First-principles data

Formula & Symmetry & Theory & Result \\
\hline
Ti-Ru-Sn compound Ti$_{6}$RuSn$_{2}$ & P$\bar{6}$2m & r²SCAN & 3d orbital population per Ti atom (occupied states) 2.9; barycentre of the filled part of the Ti 3d band referenced to the Fermi energy -1.41 eV; 4d orbital population per Ru atom (occupied states) 7.3; barycentre of the filled part of the Ru 4d band referenced to the Fermi energy -2.95 eV; 5s orbital population per Sn atom (occupied states) 1.4; barycentre of the filled part of the Sn 5s band referenced to the Fermi energy -8.06 eV \\
Y-Co-Ga compound Y$_{4}$Co$_{4}$Ga & C2/m & r²SCAN & 4d orbital population per Y atom (occupied states) 2.1; barycentre of the filled part of the Y 4d band referenced to the Fermi energy -1.90 eV; 3d orbital population per Co atom (occupied states) 7.8; barycentre of the filled part of the Co 3d band referenced to the Fermi energy -2.05 eV; 4s orbital population per Ga atom (occupied states) 1.2; barycentre of the filled part of the Ga 4s band referenced to the Fermi energy -6.95 eV \\
Hf-Ti-Fe-Co compound HfTiFeCo & F$\bar{4}$3m & r²SCAN & 5d orbital population per Hf atom (occupied states) 3.3; barycentre of the filled part of the Hf 5d band referenced to the Fermi energy -2.51 eV; 3d orbital population per Ti atom (occupied states) 2.9; barycentre of the filled part of the Ti 3d band referenced to the Fermi energy -2.06 eV; 3d orbital population per Fe atom (occupied states) 6.9; barycentre of the filled part of the Fe 3d band referenced to the Fermi energy -1.74 eV \\
lead zirconium oxide PbZrO$_{4}$ & I4$_{1}$md & r²SCAN & 2p orbital population per O atom (occupied states) 4.9; O 2p-band center vs. VBM (occupied states) -2.00 eV \\
C$_{28}$H$_{24}$N$_{2}$S$_{2}$ & P$\bar{1}$ & r2SCAN+rVV10 & 3p orbital population per S atom (occupied states) 3.9; S 3p-band center vs. VBM (occupied states) -2.90 eV \\
AsBr₅Cs₂ & I4mm, no. 107 & r2SCAN+rVV10 & 5p orbital population per Cs atom (occupied states) 6.0; Cs 5p-band center vs. VBM (occupied states) -6.90 eV; 4s orbital population per As atom (occupied states) 1.9; As 4s-band center vs. VBM (occupied states) -9.61 eV; 4p orbital population per As atom (occupied states) 2.5; 4p orbital population per Br atom (occupied states) 5.4 \\
CaNiGe2 & Cmcm & r²SCAN & 3d orbital population per Ni atom (occupied states) 8.9; barycentre of the filled part of the Ni 3d band referenced to the Fermi energy -2.19 eV; 4s orbital population per Ge atom (occupied states) 1.5; barycentre of the filled part of the Ge 4s band referenced to the Fermi energy -8.86 eV; 4p orbital population per Ge atom (occupied states) 3.2; barycentre of the filled part of the Ge 4p band referenced to the Fermi energy -3.16 eV \\
MgNiTi2O6 & R3 & r2SCAN+U & 3d orbital population per Ni atom (occupied states) 8.2; Ni 3d-band center vs. VBM (occupied states) -2.30 eV; 3d orbital population per Ti atom (occupied states) 1.9; Ti 3d-band center vs. VBM (occupied states) -3.09 eV; 2p orbital population per O atom (occupied states) 5.1; O 2p-band center vs. VBM (occupied states) -2.44 eV \\
CaCu3Ga2Nb2O12 & Pn-3 & r2SCAN+U & 3d orbital population per Cu atom (occupied states) 9.2; Cu 3d-band center vs. VBM (occupied states) -3.29 eV; 4s orbital population per Ga atom (occupied states) 0.5; Ga 4s-band center vs. VBM (occupied states) -6.32 eV; 4p orbital population per Ga atom (occupied states) 0.7; Ga 4p-band center vs. VBM (occupied states) -4.35 eV \\
ordered LaPd$_{2}$As$_{1.5}$P$_{0.5}$ & P$\bar{4}$m2 & r²SCAN & 5d orbital population per La atom (occupied states) 2.1; barycentre of the filled part of the La 5d band referenced to the Fermi energy -2.88 eV; 4f orbital population per La atom (occupied states) 0.2; barycentre of the filled part of the La 4f band referenced to the Fermi energy -2.00 eV; 4d orbital population per Pd atom (occupied states) 9.2; barycentre of the filled part of the Pd 4d band referenced to the Fermi energy -3.67 eV \\
C$_{2}$H$_{5}$N$_{11}$O$_{2}$ & P$\bar{1}$ & r2SCAN+rVV10 & 2p orbital population per N atom (occupied states) 3.2; N 2p-band center vs. VBM (occupied states) -5.23 eV \\
lead gallium chloride Pb$_{3}$GaCl$_{7}$ & C2/m & r2SCAN+rVV10 & 3p orbital population per Cl atom (occupied states) 5.5; Cl 3p-band center vs. VBM (occupied states) -1.84 eV \\
SrZnNiF6 & P-31c & r2SCAN+U & 3d orbital population per Zn atom (occupied states) 10; Zn 3d-band center vs. VBM (occupied states) -2.96 eV; 3d orbital population per Ni atom (occupied states) 8.1; Ni 3d-band center vs. VBM (occupied states) -1.35 eV; 2p orbital population per F atom (occupied states) 5.8; F 2p-band center vs. VBM (occupied states) -2.73 eV \\
C$_{10}$H$_{8}$N$_{8}$Pt & C2/c & r2SCAN+rVV10 & 1s orbital population per H atom (occupied states) 0.7; H 1s-band center vs. VBM (occupied states) -6.41 eV \\
Y-Mg-Ag compound YMg$_{5}$Ag$_{2}$ & Immm & r²SCAN & 4d orbital population per Y atom (occupied states) 2.4; barycentre of the filled part of the Y 4d band referenced to the Fermi energy -1.35 eV; 4d orbital population per Ag atom (occupied states) 9.9; barycentre of the filled part of the Ag 4d band referenced to the Fermi energy -5.30 eV \\
La4Ir4Ge3 & C2/c & r²SCAN & 4s orbital population per Ge atom (occupied states) 1.3; barycentre of the filled part of the Ge 4s band referenced to the Fermi energy -9.27 eV; 4p orbital population per Ge atom (occupied states) 2.8; barycentre of the filled part of the Ge 4p band referenced to the Fermi energy -3.36 eV \\
K2Hf(IO3)6 & R-3 & r²SCAN & 3p orbital population per K atom (occupied states) 6.0; K 3p-band center vs. VBM (occupied states) -10.92 eV; 5d orbital population per Hf atom (occupied states) 1.7; Hf 5d-band center vs. VBM (occupied states) -3.68 eV; 5p orbital population per I atom (occupied states) 2.2; I 5p-band center vs. VBM (occupied states) -5.00 eV \\
alpha-cristobalite gallium phosphate & - & r²SCAN & 2p orbital population per O atom (occupied states) 5.0; O 2p-band center vs. VBM (occupied states) -2.44 eV \\
cesium rubidium silver chloride CsRbAgCl$_{3}$ & P2$_{1}$/m & r2SCAN+rVV10 & 3p orbital population per Cl atom (occupied states) 5.7; Cl 3p-band center vs. VBM (occupied states) -1.26 eV \\
RbYSi$_{2}$O$_{6}$ & C2/c & r²SCAN & 2p orbital population per O atom (occupied states) 5.1; O 2p-band center vs. VBM (occupied states) -2.20 eV \\
zinc niobium fluoride ZnNbF$_{6}$ & P$\bar{1}$ & r²SCAN & 3d orbital population per Zn atom (occupied states) 9.9; Zn 3d-band center vs. VBM (occupied states) -6.78 eV; 4d orbital population per Nb atom (occupied states) 2.5; Nb 4d-band center vs. VBM (occupied states) -5.65 eV; 2p orbital population per F atom (occupied states) 5.6; F 2p-band center vs. VBM (occupied states) -6.78 eV \\
chromium nickel antimonide CrNi$_{9}$Sb$_{2}$ & P4/mmm & r²SCAN & 3d orbital population per Cr atom (occupied states) 5.0; barycentre of the filled part of the Cr 3d band referenced to the Fermi energy -2.33 eV; 3d orbital population per Ni atom (occupied states) 8.9; barycentre of the filled part of the Ni 3d band referenced to the Fermi energy -2.02 eV; 5s orbital population per Sb atom (occupied states) 1.6; barycentre of the filled part of the Sb 5s band referenced to the Fermi energy -11.05 eV \\
Pt2AuIn & P4/mmm & r²SCAN & 5p orbital population per In atom (occupied states) 2.1; barycentre of the filled part of the In 5p band referenced to the Fermi energy -4.82 eV \\
Y2ScCu4Si4 & Immm & r²SCAN & 3p orbital population per Si atom (occupied states) 3.3; barycentre of the filled part of the Si 3p band referenced to the Fermi energy -3.03 eV \\